First-principles data

compound  symmetry  functional  remark  Debye characteristic temperature from elastic data [K]
BaSr2Zr2SnO9  Cmmm, no. 65  rigid-ion Morse (force field)  -  555.8
ordered In0.5Ga0.25Al0.25P  Cm, no. 8  PET-OMAD-S (machine-learned potential)  -  342.4
CuAu-ordered Ga2AsP  P-4m2  MACE-MPA-0 (machine-learned potential)  -  355.1
K6Cl5Br  P2/m  PBE  -  217.1
RuPt2NiAl4  Pmmm, no. 47  PBEsol  -  355.4
Ga2AlNP2  Imm2  PET-OMat-S (machine-learned potential)  -  503.7
Ga2PSb  I-42d  PBEsol  -  325.1
ordered CoGe0.25Si0.75  Pm, no. 6  PET-OMat-S (machine-learned potential)  -  513.3
CdAlGaSe4  I-4, no. 82  PET-OMAD-S+D3(BJ) (machine-learned potential)  -  233.6
ScCu2InO4  C2/m, no. 12  LDA  -  381.5
ordered InSb0.75As0.25  P-43m, no. 215  PBEsol  doubtful: the k-mesh, or the interpolation on it, may be too coarse  160.3
Al2NP  R-3m, no. 166  PBEsol  -  585.4
ordered AgBr0.5Cl0.5  P4/mmm, no. 123  PBE  -  137.0
Cs2PbGeI6  P4/m  PET-MAD-S 1.6 (machine-learned potential)  -  123.8
TiGe2SiO8  Pmmn, no. 59  MACE-MPA-0 (machine-learned potential)  -  814.6
zinc blende Si0.5Ge0.5  F-43m, no. 216  r2SCAN  -  478.2
Rb4Ca3CdCl12  Im-3m, no. 229  SevenNet-l3i5+D3(BJ) (machine-learned potential)  -  233.9
Ga3PAsSb  P3m1, no. 156  LDA  -  325.0
ordered Cs0.5Rb0.5O3Cl  R3m, no. 160  SevenNet-0 (machine-learned potential)  -  155.2
zinc blende Sn0.5Si0.5  -  r2SCAN  -  335.3
HfGeSi4N8  Pm, no. 6  MACE-MPA-0 (machine-learned potential)  -  570.2
ordered GeTe0.75Se0.25  R3m, no. 160  MACE-MPA-0 (machine-learned potential)  -  177.0
ordered Zr0.25Hf0.75O2  C222, no. 21  PBE  -  351.0
ordered Mg2.5Zn0.5SiO5  C2/m, no. 12  rigid-ion Morse (force field)  -  684.5